First-principles data

Mn2InN (space group P63/mmc) by DFT-r2SCAN → mean energy of a set of vacancies 0.81 eV